Simulation summary

[BEEF-vdW] niobium tungsten selenide Nb4WSe10 (R3m) (remark: doubtful: it includes the strain energy of another functional's geometry): formation energy = -0.74 eV/atom
[r²SCAN] Pt-Cu-Au compound Pt2Cu3Au3 (Pm), Pm atomic arrangement with 33% mixed pairs: theoretical band gap = 0.00 eV